Simulation summary

a 3-atom Re nanocluster on the (101) face of α-cristobalite SiO$_{2}$ carrying 2.4 Me3SiO groups/nm² and 2.4 OH groups/nm² (unreacted with the surface) was studied in r2SCAN+rVV10 (remark: this method missed its lab check; may include a change of the surface itself; an atom lies within the surface; rests on an intact structure that is metastable against reacting with the surface), where its energy of the heaped or upright form less the flat-lying form equals 0.04 eV.